First-principles data

MgHg2Se3 (Imm2) / r2SCAN+rVV10 / quadrupole coupling size (Hg) 7.55 MHz / highest NQR line (Hg) 3.96 MHz
orthorhombic CaCo2In5 (Immm, No. 71) / DFT (r2SCAN) / quadrupole coupling size (Co) 30.2 MHz / highest NQR line (Co) 5.78 MHz
tetragonal Au3Ba2IrSn4 (P-4m2, No. 115) / DFT (r2SCAN) / quadrupole coupling size (Ir) 72.1 MHz / highest NQR line (Ir) 36.0 MHz
Zr3Tc2Au (P4/mmm) / DFT (r2SCAN) / quadrupole coupling size (Au) 248 MHz / highest NQR line (Au) 124 MHz
tetragonal AuCuZn (I4mm, No. 107) / DFT (r2SCAN) / quadrupole coupling size (Au) 129 MHz / highest NQR line (Au) 64.5 MHz
hexagonal Ir2PdSc3Sn3 (P-62m, No. 189) / DFT (r2SCAN) / quadrupole coupling size (Ir) 659 MHz / highest NQR line (Ir) 329 MHz
orthorhombic IrMg2Zn (Pmmn, No. 59) / DFT (r2SCAN) / quadrupole coupling size (Ir) 101 MHz / highest NQR line (Ir) 57.5 MHz
Rb4IrO5 (I4) / DFT (r2SCAN) / quadrupole coupling size (Ir) 1170 MHz / highest NQR line (Ir) 585 MHz
monoclinic ordered Rb1.5K0.5AuAs (Pm, No. 6) / r2SCAN+rVV10 / quadrupole coupling size (Au) 683 MHz / highest NQR line (Au) 342 MHz
monoclinic Cs3Cu2F9Hg (C2, No. 5) / r2SCAN+U / quadrupole coupling size (Hg) 19.0 MHz / highest NQR line (Hg) 10.6 MHz
orthorhombic CaIn5Ir2 (Immm, No. 71) / DFT (r2SCAN) / quadrupole coupling size (Ir) 289 MHz / highest NQR line (Ir) 150 MHz
Co2IrNb4Se12 (C2/m) / r2SCAN+rVV10 / quadrupole coupling size (Ir) 605 MHz / highest NQR line (Ir) 316 MHz
tetragonal B4CaIr4 (P42/nmc, No. 137) / DFT (r2SCAN) / quadrupole coupling size (Ir) 208 MHz / highest NQR line (Ir) 113 MHz / field gradient's asymmetry (B) 0.37
rhombohedral Hg2INaO6 (R-3, No. 148) / DFT (r2SCAN) / quadrupole coupling size (Hg) 359 MHz / highest NQR line (Hg) 179 MHz / field gradient Vzz (I) 0.27 ×10²¹ V/m² / quadrupole coupling size (I) 4.56 MHz / highest NQR line (I) 1.37 MHz
tetragonal AuPd9Ta2 (P4/mmm, No. 123) / DFT (r2SCAN) / quadrupole coupling size (Au) 55.5 MHz / highest NQR line (Au) 27.7 MHz
RbAuF4 (I4/mcm) / DFT (r2SCAN) / quadrupole coupling size (Au) 212 MHz / highest NQR line (Au) 106 MHz